DFT results

Within DFT-PBEsol, Bi2Ir2O7 (Fd-3m) (+1.6% uniaxial strain along [111]) is found to have a density of electronic states g(E) within roughly 0.4 eV on either side of the Fermi level of 0.343 states/eV per atom, a strain energy per atom of 2.192 meV atom⁻¹ and a uniaxial stress (+ tensile, − compressive) of 3.766 GPa.
Pt$_2$Si$_3$ (P$\bar{4}$c2) was studied in optB88-vdW, where its density of electronic states g(E) within roughly 0.4 eV on either side of the Fermi level equals 0.401 states/eV per atom.
Pt$_5$PdCo$_6$ (Immm) was studied in DFT (r2SCAN), where its density of electronic states g(E) within roughly 0.4 eV on either side of the Fermi level equals 0.831 states/eV per atom, its spin polarisation near the Fermi level equals -63.23 % and its largest local magnetic moment (spin contribution) equals 2.184 Bohr magnetons.
MoCd$_{12}$ (Im$\bar{3}$) was studied in DFT (r2SCAN), where its density of electronic states g(E) within roughly 0.4 eV on either side of the Fermi level equals 0.404 states/eV per atom.
WCu$_{12}$ (Im$\bar{3}$) was studied in DFT-PBEsol, where its density of electronic states g(E) within roughly 0.4 eV on either side of the Fermi level equals 0.528 states/eV per atom.
In$_{12}$C$_2$P$_3$N (P1) (+1.2% biaxial strain in the (001) plane) was studied in HSE03, where its density of electronic states g(E) within roughly 0.4 eV on either side of the Fermi level equals 0.232 states/eV per atom.
ordered Co$_3$Al$_{2.5}$Ga$_{1.5}$ (Pm) (Pm order with 58% unlike pairs) was studied in hybrid DFT (HSE06), where its density of electronic states g(E) within roughly 0.4 eV on either side of the Fermi level equals 0.459 states/eV per atom.
Within TPSS, Zr$_4$Co$_3$NiSi$_4$ (Pm) is found to have a density of electronic states g(E) within roughly 0.4 eV on either side of the Fermi level of 0.692 states/eV per atom.
Ba$_3$Nb$_2$ZrO$_9$ (P$\bar{3}$m1) was studied in vdW-DF-cx, where its density of electronic states g(E) within roughly 0.4 eV on either side of the Fermi level equals 0.234 states/eV per atom.
VZrPt$_2$S$_8$ (P3m1) (at 0.5 GPa) was studied in r2SCAN+D3(BJ), where its density of electronic states g(E) within roughly 0.4 eV on either side of the Fermi level equals 0.269 states/eV per atom, its spin polarisation near the Fermi level equals 68.09 % and its largest local magnetic moment (spin contribution) equals 1.398 Bohr magnetons.
MoCu$_3$ (Pmmn) was studied in DFT (r2SCAN), where its density of electronic states g(E) within roughly 0.4 eV on either side of the Fermi level equals 0.809 states/eV per atom.
Within hybrid DFT (HSE06), MoWCoNi$_2$Si$_4$ (C2) (at 8 GPa) is found to have a density of electronic states g(E) within roughly 0.4 eV on either side of the Fermi level of 0.279 states/eV per atom.
CoNiAs (Pnma) was studied in DFT (LDA), where its density of electronic states g(E) within roughly 0.4 eV on either side of the Fermi level equals 0.652 states/eV per atom.
HfV (Pm$\bar{3}$m) (spins parallel) was studied in PBEsol+SOC, where its density of electronic states g(E) within roughly 0.4 eV on either side of the Fermi level equals 1.631 states/eV per atom, its largest local magnetic moment (spin contribution) equals 1.327 Bohr magnetons and its highest atom-resolved orbital moment m$_L$ in absolute value equals 0.113 Bohr magnetons.
Within LAK, MnAl12 (Im-3) is found to have a density of electronic states g(E) within roughly 0.4 eV on either side of the Fermi level of 0.254 states/eV per atom.
Ga$_2$B$_4$N$_5$P (P3m1) (on the lattice of Al2B4N5P) was studied in rev-vdW-DF2 (remark: doubtful), where its density of electronic states g(E) within roughly 0.4 eV on either side of the Fermi level equals 0.204 states/eV per atom.
Mn2Ni9Sb (P4/mmm) was studied in DFT-PBEsol, where its density of electronic states g(E) within roughly 0.4 eV on either side of the Fermi level equals 0.975 states/eV per atom, its spin polarisation near the Fermi level equals 5.05 % and its largest local magnetic moment (spin contribution) equals 3.095 Bohr magnetons.
Within WC, Zr$_3$CN$_2$ (P$\bar{6}$m2) is found to have a density of electronic states g(E) within roughly 0.4 eV on either side of the Fermi level of 0.268 states/eV per atom.
Within DFT-PBEsol, FeCo$_6$Pt$_7$ (C2/m) (+3% biaxial strain in the (001) plane) is found to have a density of electronic states g(E) within roughly 0.4 eV on either side of the Fermi level of 1.134 states/eV per atom, a spin polarisation near the Fermi level of -57.04 %, a largest local magnetic moment (spin contribution) of 2.976 Bohr magnetons, a strain energy per atom of 25.58 meV atom⁻¹ and an average in-plane normal stress (+ tensile, − compressive) of 10.01 GPa.
Within MS-PBEl, Ni$_{11}$Si$_5$ (Pm$\bar{3}$m) is found to have a density of electronic states g(E) within roughly 0.4 eV on either side of the Fermi level of 0.568 states/eV per atom.
Within DFT (r2SCAN), CoCu11 (C2/m) is found to have a density of electronic states g(E) within roughly 0.4 eV on either side of the Fermi level of 0.332 states/eV per atom, a spin polarisation near the Fermi level of -15.18 % and a largest local magnetic moment (spin contribution) of 1.889 Bohr magnetons.
Within DFT (r2SCAN), Ti8CoPd3 (P4/mmm) (+3% biaxial strain in the (110) plane) is found to have a density of electronic states g(E) within roughly 0.4 eV on either side of the Fermi level of 0.746 states/eV per atom, a spin polarisation near the Fermi level of 2.40 % and a largest local magnetic moment (spin contribution) of 1.223 Bohr magnetons.
Within DFT (r2SCAN), BiSb$_3$Te$_6$ (C2/m) (C2/m order with 47% unlike pairs) is found to have a density of electronic states g(E) within roughly 0.4 eV on either side of the Fermi level of 0.563 states/eV per atom.
Within rev-vdW-DF2, HfTi$_2$Se$_6$ (P$\bar{3}$1m) (P-31m order with 67% unlike pairs) is found to have a density of electronic states g(E) within roughly 0.4 eV on either side of the Fermi level of 0.355 states/eV per atom.
Within DFT (r2SCAN), Fe2Au5Si (Pbam) (on the lattice of Fe2Rh5Si) is found to have a density of electronic states g(E) within roughly 0.4 eV on either side of the Fermi level of 0.464 states/eV per atom, a spin polarisation near the Fermi level of -44.69 %, a shear modulus (VRH average) of 63.30 GPa, a modulus of elasticity (Hill average) of 179.3 GPa, a largest local magnetic moment (spin contribution) of 2.900 Bohr magnetons and a Poisson's ratio ν$_H$ in the Hill approximation of 0.416.
Within vdW-DF2, Cu$_3$AgAl$_3$ (P1) (P1 order with 50% unlike pairs) is found to have a density of electronic states g(E) within roughly 0.4 eV on either side of the Fermi level of 0.304 states/eV per atom.
Within DFT (r2SCAN), MnRuIrGa (R3m) is found to have a density of electronic states g(E) within roughly 0.4 eV on either side of the Fermi level of 0.495 states/eV per atom and a largest local magnetic moment (spin contribution) of 3.520 Bohr magnetons.
ordered Y$_2$HfAs$_{2.5}$P$_{0.5}$ (Cm) (+2.4% uniaxial strain along [010]) was studied in BEEF-vdW, where its density of electronic states g(E) within roughly 0.4 eV on either side of the Fermi level equals 0.295 states/eV per atom.
Within DFT-PBEsol, UVC2 (Pnma) (+2.25% uniaxial strain along [001], other dimensions held) is found to have a density of electronic states g(E) within roughly 0.4 eV on either side of the Fermi level of 0.968 states/eV per atom, a strain energy per atom of 8.482 meV atom⁻¹ and a uniaxial stress (+ tensile, − compressive) of 10.17 GPa.
CoSnF6 (I4/m) (no spin) was studied in vdW-DF-cx, where its density of electronic states g(E) within roughly 0.4 eV on either side of the Fermi level equals 0.607 states/eV per atom.
Within DFT-PBEsol, In8Ge3 (C2/m) (+1.2% biaxial strain in the (001) plane) (remark: doubtful) is found to have a density of electronic states g(E) within roughly 0.4 eV on either side of the Fermi level of 0.445 states/eV per atom and a strain energy per atom of 1.509 meV atom⁻¹.
Within HSEsol, Nb3MnSi2Sn2 (P-6m2) is found to have a density of electronic states g(E) within roughly 0.4 eV on either side of the Fermi level of 0.331 states/eV per atom, a spin polarisation near the Fermi level of -3.43 % and a largest local magnetic moment (spin contribution) of 3.397 Bohr magnetons.